* low-cristobalite SiO2(101) with 4.9 single silanol groups per square nanometre, reaction O-H* + SiMe3(OMe) → O-SiMe2(OMe)* + CH4 (first ligand exchange), 1.63 nm² cell: transition-state theory on HSE06-D3(BJ)//r2SCAN+rVV10 (remark: r2SCAN+rVV10 missed its lab check on barriers) log10 of the rate constant of crossing the barrier in s⁻¹ (from the adsorbed state, 100 °C) -14.2, log10 of the rate constant of crossing the barrier in s⁻¹ (from the adsorbed state, 200 °C) -8.7, log10 of the rate constant of crossing the barrier in s⁻¹ (from the adsorbed state, 300 °C) -5.2, log10 of the rate constant of crossing the barrier in s⁻¹ (from the adsorbed state, 400 °C) -2.7
* otherwise H-covered Ge(110), band of the bend of GeH bonded to three Ge (4 modes per cell) at the reacting site after the step SiH4(g) → SiH3* + H* (at two bonded surface atoms (bare Ge and bare Ge)), 1.4 nm² cell: GGA-PBEsol (remark: the product may have lower forms) harmonic wavenumber (intensity-weighted mean) 542 cm-1
* the gas-phase dissociative electron attachment e⁻ + CH2FCHF → CH2FCH + F⁻, parent molecule: 1,2-difluoroethyl radical: B2GP-PLYP-D3(BJ)//ωB97X-D3(BJ) (remark: not checked against measurements; a ground state's spin is unsure) thermochemical threshold energy at 0 K 1.81 eV
* Al(N(CH3)2)F2 adsorbed at the (100) face of RuAl with Al termination: rev-vdW-DF2 zero-point energy change on adsorption 0.03 eV, net Bader charge on the adsorbate -0.46 e, work function change on adsorption (one adsorbate per 1.07 nm²) 0.25 eV, highest harmonic wavenumber of the adsorbate 3014 cm-1
* Al3Ir in P6_3/mmc, paired Al and Ir vacancies: r²SCAN (remark: not checked against measurements; the crystal distorts easily, so it may depend on the cell; may not be converged with the cell's size) binding energy (positive if they attract) (Al vacancy and Ir vacancy) 0.33 eV
* ZrAu3 in Pmmn, averaged over orientations, single crystal with fully diffuse surfaces, with the a axis shorter than b: r2SCAN with spin–orbit coupling + a Boltzmann size-effect model (remark: not checked against measurements; its bulk resistivity comes from a calculation that missed its lab check) square-wire resistivity at 295 K (5 nm wide) 71.9 μΩ cm, square-wire resistivity at 295 K (10 nm wide) 54.4 μΩ cm, square-wire resistivity at 295 K (20 nm wide) 46.0 μΩ cm, square-wire resistivity at 295 K (50 nm wide) 41.2 μΩ cm
* otherwise H-covered Si(001)-2×1 with rebonded SB steps, reaction GeH2(g) → GeH2* (addition to dangling bonds; the Ge atom bridges the two sites) at the two atoms of the upper terrace's last dimer (bare Si and bare Si), 4.73 nm² cell: HSE06-D3(BJ)//r2SCAN+rVV10 with a CCSD(T) cluster correction (remark: not checked against measurements) reaction energy (from the separated reactants to the product) -2.92 eV
* (benzene)(1,3-cyclohexadiene)ruthenium adsorbed on hydroxylated monoclinic HfO2(-111), with 2.3 terminal OH and 2.3 bridging OH per nm², coverage 0.76 per nm², intact: ωB97M-V//r2SCAN+rVV10 (remark: not checked against measurements) adsorption energy (negative if bound) -1.04 eV
* thermal atomic layer deposition of iridium on Ir(111) from iridium acetylacetonate (Ir(acac)3) and NH3, doses: 10 Pa for 2 s then 100 Pa for 10 s, with 5 s purges, acac: acetylacetonate: a mean-field microkinetic model on r2SCAN+rVV10//rev-vdW-DF2 (worse than guessing on published processes) (remark: this model missed its lab check; the model has no sink for the precursor's carbon, so any that stays limits growth; no growth of Ir, with solid C favoured; that may be false, as this functional puts deposition too far uphill) net Ir growth per cycle (100 °C) 0.00 atoms/nm², net Ir growth per cycle (200 °C) 0.00 atoms/nm²
* La_Hf–V_O at the head-to-tail 90° (011) DW in o-Hf0.5Zr0.5O2 (Pca21), a twin that exchanges b and c, by the operation (a,c,b), cations ordered in planes that alternate along a, charge +1, defect at (0, 0, 0) and (0.25, -0.25, -0.25) of the non-polar parent's cell, 3-fold O site, one defect per 75 Å² of wall: r2SCAN on r2SCAN+rVV10 geometries (remark: not checked against measurements; the periodic cell distorts the wall's potential step; the wall slides freely from some places; uncorrected for its images' field, which can attract the wall) binding energy to the wall (positive if they attract) 0.569 eV
* gas-phase electron-impact dissociative ionization CHF2CHF + e⁻ → H⁺ + CHF2CF + 2e⁻, parent molecule: 1,2,2-trifluoroethyl radical: B2GP-PLYP-D3(BJ)//ωB97X-D3(BJ) (remark: not checked against measurements) thermochemical threshold energy at 0 K 17.72 eV
* amorphous InGaZnO4 (cooled at 3 K/ps), O atom (bonded to 2 In and 1 Ga; 3.99 Å from the defect) at an O vacancy holding one H (charge -1; as H on metal; the missing O was bonded to 1 In, 1 Ga and 2 Zn; nearest metals Ga at 1.2 Å, Ga at 1.7 Å, Ga at 2.8 Å, Zn at 3.0 Å and In at 3.3 Å): r²SCAN (remark: such values missed their lab check; a learned potential made the glass; it may ionize in a larger cell; metals trap two of the electrons, and in HSE06 such forms are almost never as stable as charge +1) quadrupole coupling C_Q of ¹⁷O 4.74 MHz, field-gradient asymmetry η 0.05